{"formula": "W2MoGe2Si4", "sg": "I4mm, No. 107", "case": "neutral Mo vacancy, 36-atom cell", "xc": "r2SCAN+SOC", "electronic density of states near the Fermi level (within about 0.4 eV) [states/eV per atom]": 0.180}
{"formula": "HfRu2FeC", "sg": "P4/mmm, No. 123", "xc": "vdW-DF-cx", "electronic density of states near the Fermi level (within about 0.4 eV) [states/eV per atom]": 0.524}
{"formula": "SnSi7C2", "sg": "Cm", "case": "neutral Li interstitial, 30-atom cell", "xc": "rMS-RPBEl", "electronic density of states near the Fermi level (within about 0.4 eV) [states/eV per atom]": 0.111}
{"formula": "rhombohedral Po", "case": "(10-11) facet, 13.1 Å film", "xc": "SG4", "workfunction [eV]": 4.29}
{"formula": "Sc2NiGa", "case": "(110)-oriented slab, about 9 Å thick (on the ordered crystal's own axes), with Pd for the outermost Ni", "xc": "v2-sregTM", "theoretical band gap [eV]": 0.00}
{"formula": "HfB2", "sg": "P-3m1, No. 164", "xc": "r²SCAN", "lattice parameter a [Å]": 3.136, "lattice constant c [Å]": 3.481}
{"formula": "Y12In3Al", "sg": "P4/mmm", "case": "Tl substituting for In (site 2 of 2), 1 in 6", "xc": "r²SCAN", "lattice parameter a [Å]": 4.841, "lattice constant c [Å]": 19.39, "average nearest-neighbor distance at the 12-coordinate dopant site [Å]": 3.446, "change in average atomic volume [%]": -0.015}
{"formula": "ordered W0.5Mo0.5Pt2", "sg": "P4/mmm, No. 123", "xc": "PBEsol", "c33 [GPa]": 453.8, "c44 [GPa]": 120.2, "Poisson's ratio νH in the Hill approximation": 0.306, "longitudinal sound velocity vl (polycrystalline) [km s⁻¹]": 4.862, "polycrystalline shear wave velocity [km s⁻¹]": 2.569, "elastic-constant Debye temperature TD [K]": 346.4}